Simulation summary

Calculations on Al$_3$Sc (scandium trialuminide) [Pm$\bar{3}$m, no. 221] (L12 structure, under a constant hydrostatic tension of 2 GPa, in shear on (111) along [11-2], other stresses relaxed, stress and strain counted from the hydrostatic state) with r2SCAN meta-GGA yield a bond length d of the most stretched Al–Al pair at a shear strain of 0% of 2.908 Å, a bond length d of the most stretched Al–Al pair at a shear strain of 1.4% of 2.928 Å, a bond length d of the most stretched Al–Al pair at a shear strain of 3.5% of 2.959 Å, a bond length d of the most stretched Al–Al pair at a shear strain of 7% of 3.015 Å, a bond length d of the most stretched Al–Al pair at a shear strain of 10.5% of 3.080 Å and a bond length d of the most stretched Al–Al pair at a shear strain of 12.2% of 3.116 Å.